Computed values

rhombohedral Zn2Cd2S3Se (#160), under uniaxial strain of +3% in the [0001] direction by r2SCAN+D3(BJ) -> hole effective mass (harmonic mean over directions) 0.410 mₑ
orthorhombic Ni3Cs2P2Br2 (#42), under 2 GPa pressure by MACE-MPA-0 (machine-learned potential) -> V/N 25.3 Å3/atom
tetragonal SnNaP (#129) by r²SCAN -> electronic density of states near the Fermi level (within about 0.2 eV) 0.463 states/eV per atom
Ti2CSn MAX phase (#194), shear strain of +4.5% between the [0001] and [1-100] directions by WC -> calculated Eg 0.00 eV
Nb3W2Mo2 (Fmm2), +0.75% biaxial strain in the (001) plane by r²SCAN -> first-shell Nb bond distance (max.) 3.323 Å, out-of-plane strain normal to (001) -0.908 %
orthorhombic Ge3SSeTe (#44) by PBE -> E_f -0.15 eV/atom
zinc-blende SiGe by GFN1-xTB (tight binding) -> longitudinal sound velocity vl (polycrystalline) 5.967 km s⁻¹, polycrystalline transverse sound velocity 3.295 km s⁻¹, elastic Debye temperature θD 383.6 K
tetragonal WSiAs (#129), in the NbSiAs lattice by PBEsol -> mean nearest-neighbour (NN) spacing 2.578 Å, average nearest-neighbor distance at the 9-coordinate W site 2.673 Å
rhombohedral ScCuAsCl (#160) by LDA -> V/N 21.2 Å3/atom
monoclinic Ti4Si3Ge (#10), ε_biax = +2% in the (100) plane by r²SCAN -> cell parameter a 4.220 Å, b-axis length 3.715 Å, lattice parameter c 7.726 Å, density 4.785 g/cc, mean nearest-neighbour (NN) spacing 2.666 Å, d_min(Si–first shell) 2.643 Å
monoclinic lithium bismuthate (#15), in the LiNbO3 lattice by PBE -> calculated Eg 1.46 eV; vs experimental value: unstrained LiBiO3 (Pccn): optical gap = 1.8 eV (diffuse reflectance)
trigonal Zn6Se5Te (#156) by r²SCAN -> calculated direct band gap 0.997 eV